Computed values

IrSZr3 (Cmcm)
functional: r²SCAN
shear elastic modulus: 66 GPa
modulus of elasticity: 171 GPa

InMo3Se3 (P63/m)
functional: r2SCAN+rVV10
shear elastic modulus: 25 GPa
modulus of elasticity: 63 GPa

CuO3Ta (R-3c)
functional: r²SCAN
shear elastic modulus: 74 GPa
modulus of elasticity: 201 GPa

GaO6Y3 (Cmc21)
functional: r2SCAN+rVV10
shear elastic modulus: 69 GPa
modulus of elasticity: 181 GPa

AuPd6Zr (P4/mmm)
functional: PBEsol
shear elastic modulus: 66 GPa
modulus of elasticity: 177 GPa

Lu2MoTc3 (P63/mmc)
functional: r²SCAN
shear elastic modulus: 40 GPa
modulus of elasticity: 111 GPa

HfMn2Se6 (P-3m1)
functional: r2SCAN+U
shear elastic modulus: 15 GPa
modulus of elasticity: 37 GPa

Ba3Cd2In3 (Cmcm)
functional: r2SCAN+rVV10
shear elastic modulus: 15 GPa
modulus of elasticity: 40 GPa

SmIr2Si2 (I4/mmm)
functional: r²SCAN
shear elastic modulus: 115 GPa
modulus of elasticity: 285 GPa

Mg2NiO3 (C2/m)
functional: r2SCAN+U+rVV10
shear elastic modulus: 129 GPa
modulus of elasticity: 314 GPa

BCuIr (Fdd2)
functional: r²SCAN
shear elastic modulus: 72 GPa
modulus of elasticity: 193 GPa

Ba2CuHgO4 (P4/mmm)
functional: r²SCAN
shear elastic modulus: 26 GPa
modulus of elasticity: 69 GPa

thallium bismuth selenide (R-3m)
functional: r²SCAN
shear elastic modulus: 22 GPa
modulus of elasticity: 55 GPa

Ca18MgO27Sr8 (R-3m)
functional: r²SCAN
shear elastic modulus: 72 GPa
modulus of elasticity: 178 GPa

Ba2CdAs2 (Ibam)
functional: r2SCAN+rVV10
shear elastic modulus: 18 GPa
modulus of elasticity: 48 GPa

La6BO6N3 (Cmcm)
functional: r²SCAN
shear elastic modulus: 58 GPa
modulus of elasticity: 152 GPa

Al2Ni6Tb3 (Im-3m)
functional: r²SCAN
shear elastic modulus: 54 GPa
modulus of elasticity: 139 GPa

ThRu (Cmcm)
functional: r²SCAN
shear elastic modulus: 32 GPa
modulus of elasticity: 89 GPa

clinopyroxene CaMnO6Si2
functional: r²SCAN
shear elastic modulus: 58 GPa
modulus of elasticity: 147 GPa

BaLu2ZnO5 (Pnma)
functional: r²SCAN
shear elastic modulus: 73 GPa
modulus of elasticity: 188 GPa

FeGaLa2O6 (P21/c)
functional: r²SCAN
shear elastic modulus: 85 GPa
modulus of elasticity: 220 GPa

NOTi2 (P4/mmm)
functional: r²SCAN
shear elastic modulus: 146 GPa
modulus of elasticity: 367 GPa

ordered ZnSiAs0.5P1.5 (C2)
functional: r²SCAN
shear elastic modulus: 57 GPa
modulus of elasticity: 141 GPa

B4MoTi3W2 (Amm2)
functional: r²SCAN
shear elastic modulus: 193 GPa
modulus of elasticity: 466 GPa